Simulation summary

Task: estimate the PBE result for LaB6 (Pm-3m) (on the lattice of CaB6).
Answer: bulk modulus 177 GPa
In experiments on unstrained LaB6 (CaB6 type, Pm-3m), the bulk modulus is 164 GPa.

Task: estimate the PBE result for Hg2CdSTe2 (Imm2).
Answer: bulk modulus 43 GPa

Q: What does MACE-MPA-0 (machine-learned potential) give for rhombohedral ScAl3O6 (R3, no. 146)?
A: The bulk modulus is 204 GPa.

Task: estimate the AM05 result for Au.
Answer: bulk modulus 164 GPa
Measurements on Au (Fm-3m) find a bulk modulus of 173.2 GPa (fcc, 293 K).